Calculated properties

We ran r2SCAN on CoCr$_3$N$_4$ (P4/mmm) and found that its atomic volume is 9 Å³/atom.